Simulation summary

## NaBa2PuO6 (P21/c)
r2SCAN meta-GGA results
minimum directional electron effective mass: 18.77 m_0
electron density-of-states effective mass: 18.81 m_0
CB to CB+1 separation ΔE at the CBM k-point: 0.07 eV
closest approach in energy of the next band to the lowest conduction band in the vicinity of the CBM: 0.00 eV
minimum eigenvalue of the hole effective-mass tensor: 4.44 m_0
mh* along the heaviest direction: 32.61 m_0

## wurtzite MnO (P63mc)
r2SCAN+U results
minimum directional electron effective mass: 0.36 m_0
heaviest principal electron mass: 0.36 m_0
electron density-of-states effective mass: 0.35 m_0
CB to CB+1 separation ΔE at the CBM k-point: 3.07 eV
closest approach in energy of the next band to the lowest conduction band in the vicinity of the CBM: 2.97 eV
minimum eigenvalue of the hole effective-mass tensor: 1.76 m_0

## CuCr2Se2SCl (P41)
r2SCAN meta-GGA results
minimum directional electron effective mass: 0.71 m_0
heaviest principal electron mass: 0.97 m_0
electron density-of-states effective mass: 0.48 m_0
CB to CB+1 separation ΔE at the CBM k-point: 0.11 eV
closest approach in energy of the next band to the lowest conduction band in the vicinity of the CBM: 0.02 eV
magnitude of the exchange splitting of the conduction band edge: 0.42 eV